Calculated properties

crystal	space group	system	functional	result
MgPd6Ag5	C2/m	neutral missing palladium atom (V_Pd) (next to 7 Ag, 1 Mg and 4 Pd), pure-element reservoirs, 36-atom supercell	DFT-PBEsol	ΔEf 1.3 eV
(110)-oriented HfTiCoIn surface	P4mm	4.2 Å slab	DFT-PBEsol	surface energy 1.5 J/m^2
YRhInGa4	P4/mmm	Sn substituting for Ga, 1 in 16	DFT-PBEsol	average DOS within approximately ±0.4 eV of the Fermi level 0.318 states/eV per atom
(100)-oriented BaCaPb surface	P4/nmm	10.5 Å slab	DFT-r2SCAN	⟨dNN⟩ 3.267 Å; separation of the film's two opposite outermost atomic planes 8.104 Å; minimum distance between any two atoms 3.114 Å